Simulation summary

Formula & Space group & Case & Theory & Result \\
\hline
hafnium tantalum niobium nitride HfTa2Nb3N6 & Pm & - & optB88-vdW & average DOS within approximately ±0.4 eV of the Fermi level 0.280 states/eV per atom \\
LiFeP & P4/nmm & Mn substituting for Fe, 1 in 8 & BLYP & average DOS within approximately ±0.4 eV of the Fermi level 0.533 states/eV per atom; spin polarization around the Fermi energy -13.08 %; total magnetic moment per cell 1.694 μB; maximum atom-resolved spin moment 1.375 μB \\